Calculated properties

formula  space group  case  theory  remark  result  experimental value
Cu  Fm-3m  -  DFT-r2SCAN  -  compression modulus 161 GPa  bulk modulus = 140 GPa (fcc)
CsCl-type rubidium iodide  -  using the KI cell parameters  GW (G0W0 from PBE)  -  theoretical E_g 5.46 eV  unstrained RbI (Fm-3m): band gap = 6.37 eV
CdHg2STe2  P3m1, #156  -  MACE-MPA-0 (machine-learned potential)  -  G_H 13.29 GPa; VRH-averaged elastic modulus E 35.49 GPa; C11 58.49 GPa; C12 28.17 GPa; C13 21.84 GPa; C33 62.23 GPa  -
K2NiO2  I4/mmm, #139  -  SevenNet-l3i5 (machine-learned potential)  without LO-TO splitting  highest optical phonon frequency at Γ 844 cm⁻¹  -
MnO6SiSr2  P-3m1, #164  -  CHGNet 0.3.0 (machine-learned potential)  not the ground state  volume 12.5 Å3/atom  -
ordered Hg0.25Zn0.75Se  P3m1, #156  -  PET-OMAD-S (machine-learned potential)  -  G_H 22.65 GPa; VRH-averaged elastic modulus E 60.04 GPa; C11 85.43 GPa; C12 43.74 GPa; C13 36.26 GPa; C33 113.9 GPa  -
LaYAl2O6  Imm2  -1.5% uniaxial strain along [001]  DFT-PBE  -  theoretical minimum direct band gap 4.291 eV  -
GeSiTiV  Pmm2, #25  (001) plane strained biaxially by +3.6%  DFT-PBE  -  a 3.355 Å; length of lattice vector b 8.155 Å; ρ_calc 5.420 g/cm3; ⟨d_NN⟩ 2.651 Å; distance from germanium to the closest atom in its first coordination shell 2.643 Å; largest Ge–ligand distance in the first coordination shell 2.817 Å  -